Simulation summary

amorphous-phase InGaZnO4, O atom (bonded to 2 In, 1 Ga and 1 Zn; 3.77 Å from the defect) at interstitial H (charge -1; as H on metal; nearest metals Zn at 1.6 Å, Zn at 1.7 Å, Ga at 2.5 Å, Ga at 2.8 Å and In at 3.5 Å) by r2SCAN meta-GGA (remark: such values missed their lab check; a learned potential made the glass; usually not the lowest form at this charge; includes a lasting rearrangement of the glass) → nuclear quadrupole coupling constant C_Q of ¹⁷O 3.32 MHz, quadrupolar asymmetry parameter η_Q 0.59